{"compound": "Ga₅AsSb₄", "space_group": "R3m", "method": "PET-MAD-S 1.6 (machine-learned potential)", "atomic volume [Å3/atom]": 27.7}
{"compound": "In₃AlSb₄", "space_group": "Cm", "method": "r2SCAN", "atomic volume [Å3/atom]": 33.7}
{"compound": "Pb₂SeTe", "space_group": "R3̄m", "method": "r2SCAN", "atomic volume [Å3/atom]": 32.1}
{"compound": "Ge5SiN8", "space_group": "R-3m", "method": "PBE", "atomic volume [Å3/atom]": 9.9}